Simulation summary

Formula; Space group; Theory; Result
C4H9O3ReS; P212121; r2SCAN+rVV10; "electron effective mass along a 10 m_0; electron effective mass along c 20 m_0; effective electron mass in the b direction 24 m_0"
SrSiF; R-3m; r2SCAN; "electron effective mass in the ab plane 0.21 m_0; electron effective mass along c 3.0 m_0"
La4PrN5; Immm, orthorhombic; r2SCAN; "electron effective mass along a 0.22 m_0; effective electron mass in the b direction 0.22 m_0; electron effective mass along c 0.23 m_0"
TlScTe2; P63/mmc; r2SCAN+rVV10; "electron effective mass in the ab plane 0.55 m_0; electron effective mass along c 4.2 m_0"
Ag2HfCl6; P-31m; r2SCAN+rVV10; electron effective mass in the ab plane 0.85 m_0
CaCoTeO5; C2/c, monoclinic; r2SCAN+U; "electron effective mass at 15° from the a axis 0.47 m_0; effective electron mass in the b direction 0.50 m_0; effective electron mass at 15° to the ab-plane normal 0.52 m_0"
RbNiRhF6; P312, trigonal; r2SCAN+U; "electron effective mass in the ab plane 17 m_0; electron effective mass along c 25 m_0"
URuH6; R-3m, rhombohedral; r2SCAN; "electron effective mass in the ab plane 3.8 m_0; electron effective mass along c 3.8 m_0"
RaCuScS3; Cmcm, orthorhombic; r2SCAN; "electron effective mass along a 0.40 m_0; effective electron mass in the b direction 1.1 m_0; electron effective mass along c 1.2 m_0"
NdYS3; Pnma; r2SCAN; "effective electron mass in the b direction 0.38 m_0; electron effective mass along c 0.40 m_0; electron effective mass along a 0.44 m_0"
Bi3BO6; Pnma; r2SCAN; "electron effective mass along a 0.75 m_0; electron effective mass along c 1.1 m_0; effective electron mass in the b direction 2.1 m_0"
K3Na3CdBr8; R-3m, rhombohedral; r2SCAN+rVV10; "electron effective mass in the ab plane 0.46 m_0; electron effective mass along c 0.52 m_0"
NaLiMgSe2; P3m1, trigonal; r2SCAN; "electron effective mass in the ab plane 0.23 m_0; electron effective mass along c 0.27 m_0"
Li4CoFeO6; P1, triclinic; r2SCAN+U; "electron effective mass at 13° from [10−1] 1.4 m_0; electron effective mass at 13° from [110] 2.1 m_0; electron effective mass at 17° from [1−11] 47 m_0"
AmTiO3Cl; C2/m, monoclinic; r2SCAN; "effective electron mass in the b direction 2.6 m_0; electron effective mass at 3° from the a axis 4.0 m_0"
RbKMnO4; Pnma; r2SCAN+U; "effective electron mass in the b direction 3.3 m_0; electron effective mass along a 3.9 m_0; electron effective mass along c 7.7 m_0"
Rb4AgAuSb2; C2/m, monoclinic; r2SCAN+rVV10; "effective electron mass at 2° to the ab-plane normal 0.24 m_0; effective electron mass in the b direction 0.60 m_0; electron effective mass at 2° from the a axis 0.76 m_0"
NaCrTi2O6; C2/c, monoclinic; r2SCAN+U; "effective electron mass in the b direction 4.8 m_0; electron effective mass me* at 17° from c 6.6 m_0; effective electron mass at 17° to the a* axis 12 m_0"
Gd3InS6; Pnnm, orthorhombic; r2SCAN; "electron effective mass along c 0.38 m_0; electron effective mass along a 0.79 m_0; effective electron mass in the b direction 2.2 m_0"
K2LiPSe4; Fddd, orthorhombic; r2SCAN+rVV10; "electron effective mass along a 1.2 m_0; electron effective mass along c 1.4 m_0; effective electron mass in the b direction 1.6 m_0"
RbCaICl2; P4/mmm, tetragonal; r2SCAN+rVV10; "electron effective mass in the ab plane 0.38 m_0; electron effective mass along c 0.43 m_0"
CaSnP4O12; C2/c, monoclinic; r2SCAN; "electron effective mass at 8° from the a axis 1.5 m_0; effective electron mass in the b direction 4.9 m_0; effective electron mass at 8° to the ab-plane normal 6.2 m_0"
Nd2H2SeS; P-3m1, trigonal; r2SCAN; "electron effective mass in the ab plane 0.35 m_0; electron effective mass along c 0.54 m_0"
Tl2PbPu3O12; C2, monoclinic; r2SCAN; effective electron mass in the b direction 3.8 m_0